First-principles data

With PBEsol, we obtain for PtNi3Al4 (R3, No. 146) (uniaxial [0001] strain of +1%) a calculated E_gap of 0.00 eV.

Calculations on Ge3As4 (P-43m, No. 215) with LDA yield an atomic volume of 22.1 Å3/atom.

Calculations on diamond cubic Pb with PBEsol yield a mass per unit volume of 8.370 g/cm3, an average nearest-neighbor distance ⟨d_NN⟩ of 2.989 Å, a unit cell dimension a of 6.902 Å and a ⟨d⟩ from the Pb site to its 4 NNs of 2.989 Å. In experiments on Pb (fcc, Fm-3m), the density is 11.37 g/cm³ (native lead).

Calculations on rutile HfO2 (P4_2/mnm, No. 136) with PBEsol yield an average electron effective mass of 0.72 m₀.

Calculations on Ga2AlPAs2 (P3m1, No. 156) ((11-20) biaxial strain, ε = +0.75%) with PBEsol (remark: doubtful) yield an ε(0) of 13.6.

Calculations on K2GeBr6 (P4/mnc, No. 128) (at the lattice parameters of K2SnBr6) with PBE (remark: doubtful) yield an orientationally averaged effective hole mass (harmonic average) of 1.557 m₀.

With PBE, we obtain for an ultrathin sheet of Ge2SSe (ε_biax = +2% in plane) (remark: doubtful: it relaxed to a cell whose proportions differ from the given one's by over 8%) a minimum optical phonon frequency ω_min at the Γ point (imaginary modes negative) of 75.81 cm⁻¹.

With PBE, we obtain for InAlGa2N3P (Pm, No. 6) an atomic volume of 14.6 Å3/atom.

With PBE+rVV10L, we obtain for InWO3 (Pm-3m, No. 221) (uniaxial [001] strain of +1.5%) an energy relative to the unstrained structure of 2.538 meV per atom and a uniaxial stress (tension positive) of 4.305 GPa.

With r2SCAN, we obtain for V3W4N7 (P3m1, No. 156) a unit cell dimension a of 2.814 Å, a c of 19.41 Å, a mass per unit volume of 12.30 g/cm3, an average nearest-neighbor distance ⟨d_NN⟩ of 2.121 Å, a shortest bond length from V to its first coordination sphere of 2.074 Å and a maximum first-shell bond length around vanadium of 2.118 Å.

With MACE-MPA-0 (machine-learned potential), we obtain for CoAgSn8 (C222, No. 21) an atomic volume of 24.4 Å3/atom.

Calculations on Ni3Al5 (P4/mmm, No. 123) ((001)-plane biaxial strain: +2%, cell clamped out of plane) with PBEsol yield an energy relative to the unstrained structure of 9.411 meV per atom and an average in-plane stress (tensile positive) of 5.543 GPa.

Calculations on MgSnO2 (Imma, No. 74) (uniaxial [010] strain of -3.6%) with r2SCAN+D3(BJ) yield a unit cell dimension a of 5.443 Å, a lattice parameter b of 5.325 Å, a c of 8.910 Å, a mass per unit volume of 4.501 g/cm3, an average nearest-neighbor distance ⟨d_NN⟩ of 2.019 Å and a shortest bond length from Mg to its first coordination sphere of 1.967 Å.

Calculations on Hf3ZrCN3 (Pmm2) with PBE yield an atomic volume of 12.0 Å3/atom.

Calculations on MgSc2C2 (P-6m2) with PBEsol yield a formation energy from the elements of 0.14 eV/atom.

With LAK, we obtain for ZrTaNb2N4 (P3m1, No. 156) ((0001) biaxial strain, ε = -2.4%) a near-Fermi-level density of states (DOS, window half-width ≈ 0.2 eV) of 0.199 states/eV per atom.